Simulation summary

compound; space group; system; theory; remark; result
SiF3-NHSiH3 Si3N4 model cluster at the second transition state of its Si-N bond hydrolysis in pure water; -; "4 further explicit waters, in pure water, associative path; at this point: H transfer"; ωB97M-V/SMD//B3LYP-D4; -; "Wiberg bond index of the Si–N bond to the leaving group 0.75; IAO atomic charge at the Si centre 1.97 e; q_IAO(leaving N) -1.19 e"
clean Ge(100)-p(2×2) surface with asymmetric dimers; -; C atom (bonded to 3 F and C) of intact adsorbed CF3COOH, at a coverage of 0.78/nm²; r²SCAN ΔSCF on r²SCAN+rVV10 geometries; "not checked against measurements; less sure, as electrons probably drifted into a level that the hole pulls down"; "C 1s binding energy minus that of C bonded to 3 F and C in gaseous CF3COOH -2.93 eV; relaxation contribution to the C 1s chemical shift, referenced to carbon bonded to 3 F and one C in the free CF3COOH molecule -2.03 eV"
ferroelectric orthorhombic (Pca2_1) Hf0.5Zr0.5O2(111) sandwiched between short-circuited Rh(111) electrodes; -; 6 cation planes thick, ordered alloy, fcc Rh strained to fit the film, abrupt single-domain model, polarization counted from cubic fluorite, with 1 O added for each outermost cation at its top interface, polarized away from the top interface; LDA on r²SCAN+rVV10 geometries; not checked against measurements; change in the top electron barrier on going from the stoichiometric to the off-stoichiometric interface 0.63 eV
gas-phase reaction Ru(C2H5)Cp(CO)2 + Si(OH)3(Si(OH)3) → Ru(Si(OH)3)(C2H5)(CO)2 + Si(OH)3(cyclo[CHCHCHCHCH]); -; "second reactant: a molecular model of an oxygen vacancy, which is an Si-Si bond; surface modeled: silica"; ωB97X-V; -; "Ru-Si bond length in the first product (bond formed by the reaction) 2.29 Å; Mayer bond index for the Ru-Si bond formed in the first product 1.00; charge on Ru in the first product from Hirshfeld population analysis 0.24 e"
HfF2* → HfF* + F* on Si-terminated HfSi(210) (b < c < a); -; -; optB88-vdW//rev-vdW-DF2; this method puts whole depositions too far uphill; ΔrE for separately adsorbed species 0.95 eV
As vacancy near the heterointerface of Al0.25Ga0.75As grown pseudomorphically on GaAs(001); -; 5.0 angstroms inside the Al0.25Ga0.75As from interface 1, at a site with 1 Al and 3 Ga bonds; HSE06 hybrid DFT; "one site in one model; a metastable level; includes a wider rearrangement of the stack; this method missed its lab check; includes rebonding"; "vertical transition level relative to the valence band maximum of GaAs, q = +1 → 0 1.23 eV; E_relax after vertical transition (+1 → 0) 0.52 eV; vertical transition level relative to the valence band maximum of GaAs, q = 0 → +1 0.27 eV; E_relax after vertical transition (0 → +1) 0.44 eV; configuration-coordinate difference ΔQ between the +1 and 0 charge states 38.4 amu^½ Å"
amorphous Ga-Zn oxide (Ga:Zn = 1:1); -; "O atom (bonded to 2 Ga and 1 Zn; 2.92 Å from the defect) at interstitial H (charge -1; as H on metal; nearest metals Ga at 1.6 Å, Zn at 2.1 Å, Ga at 2.9 Å, Zn at 3.0 Å and Zn at 3.3 Å)"; r2SCAN meta-GGA; "not checked against measurements; a learned potential made the glass; usually not the lowest form at this charge; without the cell's charged background, about 0.2 eV higher per unit of positive charge; with the core hole its sign may differ"; "O 1s binding energy shift without final-state effects, relative to the O average in the defect-free film -0.40 eV; initial-state O 1s core-level binding energy shift relative to the same atom in the defect-free structure -0.11 eV"
Al3Zr; I4/mmm; freestanding 0.56-nm-diameter nanowire oriented along the [110] direction, D0₂₃ structure, 8 atoms per repeat unit, composition Al6Zr2, 300 K, current along the wire axis; PBEsol on rescaled r²SCAN geometries; "not checked against measurements; partly reconstructed from the ideal cut"; "Sharvin conductance 2.62 G₀; Sharvin conductance per unit area 0.839 ×10¹⁵ S/m²; ballistic conductance per unit area relative to bulk 1.93; CRTA conductivity divided by the bulk value at identical τ 1.94; G↑/(G↑ + G↓) in the ballistic limit (↑ = majority spin) 57 %"
reaction Al(CH3)3* → Al(CH3)2* + CH3* on Al-terminated γ-TiAl(110) precovered with 6.6 I per nm²; -; supercell area of 1.37 nm²; r²SCAN+rVV10//rev-vdW-DF2; "the same calculation in rev-vdW-DF2 missed its lab check on clean surfaces' barriers; the surface itself rearranges; the saddle has no imaginary mode on a rigid slab; the layer rearranges into a higher form than its reference, and a lower one may exist; may include a further rebuilding of the surface; getting through the layer probably has a higher barrier; the slab's lower magnetic state isn't used"; ETS − EIS, with the adsorbed reactant as initial state 1.48 eV
adsorbed Sb monomer at a type-B step (triangular microfacet) on Cu(111); -; -; DFT (PBEsol); the same calculation in r2SCAN+rVV10 missed its lab check on barriers; "upper-terrace surface diffusion activation energy, hop mechanism 0.036 eV; Ea for hopping along the step foot 0.376 eV; downhill hopping barrier across the step, from the upper edge 0.706 eV; saddle-point energy for hopping down the step relative to the terrace-diffusion saddle point 0.613 eV; downhill exchange barrier at the step, from the upper edge 0.024 eV; additional step-edge barrier for exchange descent, taken as descent saddle energy minus terrace saddle energy -0.070 eV"
gas-phase conversion of Ta(CH3)2(NH2)Cl2 to Ta(CH3)(NH2)2Cl2 via protonolysis by NH3 with release of CH4; -; -; transition-state theory with Eckart tunneling on PW6B95-D3(BJ)//ωB97X-D3(BJ); the same calculation in ωB97M-V missed its lab check on rates; "log10 k_HPL at 100 °C (k in cm³/molecule/s) -21.9; log10 k_HPL at 200 °C (k in cm³/molecule/s) -20.4; log10 k_HPL at 300 °C (k in cm³/molecule/s) -19.2; log10 k_HPL at 400 °C (k in cm³/molecule/s) -18.4"
bare rutile SnO2(110); -; ordered monolayer of the carboxylic acid C13H10O2 (R-COOH → RCOO* + H*, R = biphenyl-4-yl, H* on a surface anion), 2.33 molecules per nm², 1 per cell; rev-vdW-DF2; "this kind of calculation missed its lab check; sensitive to the slab's thickness"; height of the monolayer's topmost atom above that of the uncoated surface, excluding hydrogen atoms 6.2 Å